Crystal	Space group	System	Theory	Remark	Result
polar Pca2₁ phase of Hf₀.₅Zr₀.₅O₂ with 18.8 cat.% Ti	-	fully relaxed Hf₁₃Zr₁₃Ti₆O₆₄ supercell, one special quasi-random structure	r²SCAN+rVV10	-	crystallographic density 7.639 g/cc; effective IR-active phonon frequency 277 cm⁻¹
H-doped Σ5 (210)[001] symmetric tilt grain boundary in fcc Rh	-	interstitial solute, N/A = 6.19 nm⁻²	r2SCAN	-	minimum H–Rh separation 1.90 Å; q_Bader(H solute) -0.09 e; segregation-induced normal expansion of the grain boundary, relative to the undecorated boundary 0.08 Å
gas-phase reaction Ca(NEt2)2 → Ca(NEt2) + NEt2	-	-	a collision-limit estimate on ωB97M(2)//PBE0-D3(BJ)	not checked against measurements	log10(k∞,max/s⁻¹) at 200 °C -11.1; log10(k∞,max/s⁻¹) at 300 °C -5.8; log10(k∞,max/s⁻¹) at 400 °C -2.1
a-In–Ga–Zn–O with cation ratio In:Ga:Zn = 2:2:1	-	O atom (bonded to 2 In and 1 Ga at 1.85 to 2.26 Å), pristine structure from quench run 4	HSE06 on r²SCAN geometries	such values missed their lab check; a learned potential made the glass	oxygen-17 quadrupolar coupling C_Q 5.24 MHz
(0001) surface of β-Si₃N₄ with NH₂ and NH coverages of 6.0 and 6.0 nm⁻²	-	Cl atom (bonded to Al; one of 3 alike) of intact adsorbed AlCl3, adsorbed at an areal density of 0.67/nm²	r²SCAN+rVV10	-	length of the Cl–Al bond 2.14 Å; height above the topmost non-hydrogen atom of the adsorbate-free surface 2.5 Å
In-Ga-O in the amorphous phase (In:Ga at. ratio 3:1)	-	In atom (with a share of the trapped electrons; neighbours O at 2.15, 2.21, 2.32, 2.44 and 2.62 Å; nearest metal Ga at 2.66 Å; 1.79 Å from the defect) at an O vacancy (charge 0; the missing O was bonded to 3 In and 1 Ga; nearest metals Ga at 1.5 Å, In at 1.8 Å, In at 2.4 Å, In at 3.3 Å and Ga at 3.3 Å)	HSE06 on r²SCAN geometries	such values missed their lab check, which had only other elements; a learned potential made the glass; the sign means little, as η is near 1	QCC C_Q for In-115 -264 MHz; EFG asymmetry parameter η 0.97
diamond cubic Si	-	substitutional Be, N↑ − N↓ equivalent to 1 μB at q = -1 and 0 μB at q = -2	HSE06	such barriers missed their lab check, and real ones can be far lower	classical electron trapping barrier from configuration-coordinate potential energy curves, defect charge -1 before capture 0.36 eV
surface-bound AlCl on the Al-terminated (001) plane of theta-phase CuAl₂	-	slab cell with a surface area of 1.46 nm²	rev-vdW-DF2	not checked against measurements	mean adsorption energy (per adsorbate, negative for favorable adsorption) at a surface density of 0.7 nm⁻² -1.69 eV; mean adsorption energy (per adsorbate, negative for favorable adsorption) at a surface density of 2.7 nm⁻² -1.92 eV; mean adsorption energy (per adsorbate, negative for favorable adsorption) at a surface density of 4.1 nm⁻² -1.90 eV; mean adsorption energy (per adsorbate, negative for favorable adsorption) at a surface density of 8.2 nm⁻² -1.92 eV; mean adsorption energy (per adsorbate, negative for favorable adsorption) at a surface density of 8.9 nm⁻² -1.82 eV; mean adsorption energy (per adsorbate, negative for favorable adsorption) at a surface density of 9.6 nm⁻² -1.76 eV
CH₃N(CH₂)CH₂CH₂N(CH₃)CH₃* dissociation into CH₃N(CH₃)CH₂CH₂NCH₃* and CH₂* on the Ni/Si-terminated NiSi(111) surface	-	-	rev-vdW-DF2	-	carbon-nitrogen distance in the activated complex (bond being broken) 2.17 Å; ν_imag of the transition state (magnitude, slab frozen) 326 cm⁻¹; Bader charge on the adsorbate in the transition state (net) -1.14 e; ZPE correction to E_a,fwd -0.11 eV
free pair of neutral beryllium and boron atoms	-	lowest electronic state located, positive if the negative end points away from B	scalar-relativistic r²SCAN	-	dipole moment function μ(R) at R = 0.05 Å -0.03 D; dipole moment function μ(R) at R = 0.07 Å -0.06 D; dipole moment function μ(R) at R = 0.1 Å -0.12 D; dipole moment function μ(R) at R = 0.125 Å -0.18 D; dipole moment function μ(R) at R = 0.15 Å -0.25 D; dipole moment function μ(R) at R = 0.2 Å -0.38 D
clean (100) surface of TiN	-	reaction MoO2Cl2 → MoO2Cl* + Cl* at a full inhibitor layer of ethanethiol (bound by EtSH → C2H5S* + ½ H2; 5.0 per nm²), in-plane cell area 1.78 nm²	optB88-vdW//r²SCAN+rVV10	not checked against measurements; other bonds change too	ΔE_r for forming the adsorbed products from the non-interacting reactants -1.76 eV
complex formation in aqueous solution according to [Cu(H₂O)₄]⁺ + C₆H₁₅NO₃ ⇄ [Cu(C₆H₁₅NO₃)(H₂O)]⁺ + 3 H₂O	-	ligand, in any protonation state: triethanolamine	DLPNO-CCSD(T)/CBS//B3LYP-D4 plus ωB97M-V/SMD solvation with no outer waters	the same calculation in ωB97M-V/SMD missed its lab check; the method's mean absolute error on like measurements is 9.5 log units	decadic logarithm of the complexation constant at 25 °C 9.1
a-In–Ga–Zn–O with cation ratio In:Ga:Zn = 1:3:2	-	O atom (bonded to 2 In and 1 Zn; 2.98 Å from the defect) at an O vacancy (charge +2; the missing O was bonded to 2 Ga and 1 Zn; nearest metals Ga at 2.3 Å, Zn at 2.7 Å, Ga at 3.2 Å, Ga at 3.4 Å and Zn at 3.5 Å)	r2SCAN	not checked against measurements; a learned potential made the glass; without the cell's charged background, about 0.2 eV higher per unit of positive charge; with the core hole its sign may differ	O 1s BE shift (initial state only) vs. mean O BE of the defect-free film -0.46 eV; initial-state O 1s core-level binding energy shift relative to the same atom in the defect-free structure 0.30 eV
InGaZnO₄ (amorphous, low density, 4.75 g/cm³)	-	Ga atom (bonded to 4 O at 1.83 to 1.91 Å), pristine structure from quench run 4	r²SCAN with semicore states	such values missed their lab check; a learned potential made the glass; the sign means little, as η is near 1	NQCC C_Q for Ga-71 -17.4 MHz
mono-Cl-terminated Ge(100)-(2×1) (one Cl bonded to each dimer atom)	-	etch step (*Ge)GeCl3 → *GeCl + GeCl2(g) (GeCl2 leaving; once the site has reacted with 2 HCl), 1.28 nm² slab cell	RPBE//r²SCAN+rVV10	not checked against measurements; includes the strain of a crowded layer	surface reaction energy before product desorption -0.58 eV
Heusler ScPt₂Sn	-	r²SCAN geometry	r²SCAN + Boltzmann transport with a constant mean free path	this method missed its lab check; the lattice has imaginary phonons at 295 K in one or more functionals; the bands' parts of the mean Hall coefficient nearly cancel, so unequal scattering could change even its sign	n_H(295 K) from the magnitude of the mean Hall coefficient 48.2 ×10²² cm⁻³; carrier Hall mobility normalised to a mean free path of 1 nm at 295 K 0.127 cm²/(V s)
a-Ga₂O₃	-	O atom (bonded to 3 Ga at 1.86 to 1.91 Å), pristine structure from quench run 1	LAK on r²SCAN geometries	such values missed their lab check; a learned potential made the glass	oxygen-17 quadrupolar coupling C_Q 4.19 MHz
the reaction Ta(NH2)F3* → Ta(NH)F3* + H* on N-terminated ε-TaN(10-11)	-	-	r²SCAN+rVV10//rev-vdW-DF2	the same calculation in rev-vdW-DF2 missed its lab check	transition-state energy relative to the adsorbed reactant 1.16 eV
Ca₃Ag₈	Im3̄m	r²SCAN geometry	HSE06	-	ρ₀λ figure of merit in the constant-mean-free-path approximation 19.8 ×10⁻¹⁶ Ω m²
an isolated pair of neutral Ca atoms	-	lowest electronic state found, spin-unrestricted	scalar-relativistic CCSD(T)	unlike r2SCAN's	net number of unpaired electrons at 0.35 Å 0.00
SiO₂ on fully strained Si₀.₇₅Ge₀.₂₅(001) (a_∥ = a_Si)	-	Si dangling bond (backed by two Si and one Ge, a model of the Pb1 centre) near the interface, 1.0 Å into the Si0.75Ge0.25 from interface 1, total charge 0, reaction: Si-H + HF → Si-F + H2	RPBE	one path at one site in one model; the reactants have a lower arrangement; not checked against measurements	forward activation energy 1.40 eV
amorphous HfO₂ film surface with an areal OH density of 6.7/nm²	-	reaction Hf(NEtMe)4 → HfC12H32N4(H)* (in which the surface's O-H bond parts, with what it took from the surface in brackets; Hf(NEtMe)4 = tetrakis(ethylmethylamido)hafnium) at a full inhibitor layer of butanethiol (bound by BuSH + OH* → C4H9S* + H2O; 3.3 per nm²), less one molecule per cell,, 1.19 nm² surface unit cell, gas-phase pressure of 10 Pa	transition-state theory on r²SCAN+rVV10	not checked against measurements; from a constrained structure, not a true saddle; one patch of a glass that a learned potential made; the product can fall back, so it assumes a further step that takes 1 s; with estimated vibrations	log10 of net reaction events per site per second at 150 °C, disregarding competing reactions -0.1; log10 of net reaction events per site per second at 250 °C, disregarding competing reactions -4.0; log10 of net reaction events per site per second at 350 °C, disregarding competing reactions -6.6
conversion of adsorbed H₂O and adsorbed iodine into adsorbed HI and adsorbed OH on Mo(110)	-	-	harmonic transition-state theory on r²SCAN+rVV10//rev-vdW-DF2	the same calculation in rev-vdW-DF2 missed its lab check on barriers	log10 of the forward rate constant in site⁻¹ s⁻¹ at 200 °C and unit coverages -1.4; log10 of the forward rate constant in site⁻¹ s⁻¹ at 300 °C and unit coverages 0.9; log10 of the forward rate constant in site⁻¹ s⁻¹ at 400 °C and unit coverages 2.5; log10 of the reverse rate constant in s⁻¹ at 300 °C, per site at unit coverages 10.2
short-circuited Ru(0001)/Pca2_1-Hf₀.₅Zr₀.₅O₂(111)/Ru(0001) heterostructure	-	6 cation planes thick, ordered alloy, hcp Ru strained to fit the film, abrupt single-domain model, polarization counted from cubic fluorite, with 1/2 O removed and 1/2 F added for each outermost cation at its top interface, polarized away from the top interface	r²SCAN+rVV10	not checked against measurements	out-of-plane polarization ratio P_mid-film/P_bulk 114 %